## orthorhombic strontium nickelate (001) surface (space group Pnma, orthorhombic), t_film = 8.0 Å
DFT (r2SCAN) results
net magnetization: 0.17 μB per atom

## monoclinic ordered GaP0.25As0.375Sb0.375 (space group Pm, monoclinic), neutral vacancy on the gallium sublattice (site 4 of 8), 32-atom supercell
hybrid DFT (HSE06) results
calculated largest eigenvalue gap in the neighborhood of the Fermi level: 0.454 eV
calculated electronic gap between occupied and empty levels: 0.000 eV

## monoclinic Pt2Cu (space group C2/m, monoclinic)
HSE12 results
DOS within ~0.4 eV of E_F: 0.458 states/eV per atom

## graphite (carbon) (space group P63/mmc, hexagonal), substitutional sulfur (site 1 of 2), substituted fraction x = 1/48
vdW-DF3-opt2 results
remark: doubtful: the cell's symmetry or starting geometry may have kept it from a lower structure
ΔE_sub: 5.26 eV